Calculated properties

HSE06 run on Sc2GeTe4 (C2/m), Al substituting for Ge, 1 in 5 (remark: doubtful: it includes the strain energy of another functional's geometry) finished: energy of substitution = -0.13 eV
LDA run on SrGeN2 (P21/c), (001)-oriented surface, 5.2 Å thick film finished: calculated min. direct gap = 1.394 eV